Simulation summary

Rb2Si5O11 (C2) was studied in r2SCAN+rVV10, where its mass density equals 2.70 g/cm3, its energy relative to competing phases equals 51 meV atom⁻¹ and its E_coh equals 6.05 eV atom⁻¹.